Crystal & Symmetry & System & Functional & Remark & Result \\
\hline
monoclinic Ag1 Bi2 Br1 S3 & P2$_1$/m, #11 & +2.4% uniaxial deformation along [100] & PBEsol & doubtful & harmonic mean of the directional hole effective masses 0.495 m₀ \\
spinel Y$_2$CdS$_4$ & - & +1.5% (001) biaxial strain & LDA & - & harmonic mean of the directional hole effective masses 0.493 m₀; strain energy per atom 2.396 meV/atom; direction-averaged in-plane stress σ$_{ip}$ (positive for tension) 1.073 GPa \\